Computed values

At the DD-RSH-CAM level, a substitutional Sn impurity at the Al site in B3 aluminium arsenide shows a Sn–As nearest-neighbour bond length for charge +1 of 2.58 Å, a distance of the Sn atom from the lattice site, charge +1 of 0.04 Å, a Sn–As nearest-neighbour bond length for charge -1 of 2.63 Å and a distance of the Sn atom from the lattice site, charge -1 of 1.14 Å.